First-principles data

| crystal | space group | theory | bulk modulus [GPa] |
|---|---|---|---|
| tetragonal YC2 | No. 139 | r²SCAN+rVV10 | 123 |
| alpha-domeykite (Cu3As) | - | GGA-PBEsol | 119 |
| Sc4TiN5 | No. 71 | r²SCAN | 229 |
| Ca2RuSi2 | C2/m | r²SCAN | 65 |
| Zr7WN8 | No. 225 | r²SCAN+rVV10 | 280 |
| Ta3NbC4 | No. 221 | r²SCAN | 334 |
| K2CuSb | Cmcm | r²SCAN | 20 |
| Ti4Zn3Ga | No. 47 | GGA-PBEsol | 125 |
| Dy4Ni3Ge | Pmm2 | r²SCAN+rVV10 | 85 |
| Ru2CrGe | No. 225 | r²SCAN | 252 |
| Ca3Pd4Bi8 | No. 55 | r²SCAN+rVV10 | 58 |
| ScNi3As2 | No. 12 | r²SCAN | 155 |